DFT (PBE) predicts that the (100) surface of HfTiN2 (P4/nmm) (7.8 Å film) has a N(E) within ~0.2 eV of EF of 0.547 states/eV per atom.
PW91 gives a (0001)-oriented film of Cu2Al3 (thickness of about 10 Å, with substitution of the outermost Al by Ir) a N(E) within ~0.2 eV of EF of 0.585 states/eV per atom.
rVV10 predicts that the (11-20) surface of RuIr (P-6m2) (8.2 Å film) has a N(E) within ~0.2 eV of EF of 1.568 states/eV per atom.
DFT (PBEsol) predicts that the (001) GaAl2 surface (C2/c) (d_slab = 11.5 Å) (remark: doubtful) has a N(E) within ~0.2 eV of EF of 0.558 states/eV per atom.
DFT (PBE) gives the (100) NbMo2 surface (Fmmm) (d_slab = 6.4 Å) a N(E) within ~0.2 eV of EF of 1.417 states/eV per atom.
vdW-DF-cx gives the (010) surface of Fe5CoNi2 (Cmm2) (5.8 Å film) a N(E) within ~0.2 eV of EF of 1.014 states/eV per atom, a near-EF spin polarization of -57.08 % and a maximum site-projected spin moment of 2.979 μB.
SCAN gives θ-Al2Cu (I4/mcm) a N(E) within ~0.2 eV of EF of 0.326 states/eV per atom.
DFT (PBE) gives the (100) PtBi2 surface (I4/mmm) (d_slab = 8.5 Å) a N(E) within ~0.2 eV of EF of 0.557 states/eV per atom.
DFT-LDA gives the (11-20) TaRu surface (R-3m) (d_slab = 7.3 Å) a N(E) within ~0.2 eV of EF of 1.215 states/eV per atom.
DFT-LDA gives a two-dimensional structure of Ti2CTe2 (I4/mmm) (3 monolayers) a N(E) within ~0.2 eV of EF of 0.792 states/eV per atom.
BLYP gives the (110) half-Heusler MnPtSb surface (d_slab = 6.6 Å) (remark: doubtful) a N(E) within ~0.2 eV of EF of 0.318 states/eV per atom and a near-EF spin polarization of 49.01 %.
DFT (PBEsol) predicts that the (11-20) surface of PdNi (R-3m) (8.1 Å film) has a N(E) within ~0.2 eV of EF of 1.757 states/eV per atom, a near-EF spin polarization of -80.99 % and a maximum site-projected spin moment of 0.940 μB.
DFT (PBEsol) predicts that the (010) NaMnH4 surface (Cmmm) (d_slab = 6.8 Å) has a N(E) within ~0.2 eV of EF of 0.207 states/eV per atom, a near-EF spin polarization of -69.84 % and a maximum site-projected spin moment of 2.764 μB.
DFT (PBEsol) gives WMoNi4 (C2/m) a N(E) within ~0.2 eV of EF of 0.658 states/eV per atom.
r2SCAN meta-GGA predicts that HfCoNiSi2 (P4/nmm) has a N(E) within ~0.2 eV of EF of 0.474 states/eV per atom.
DFT (PBEsol) predicts that the (0001) AgAl surface (R-3m) (d_slab = 9.0 Å) (remark: doubtful) has a N(E) within ~0.2 eV of EF of 0.359 states/eV per atom.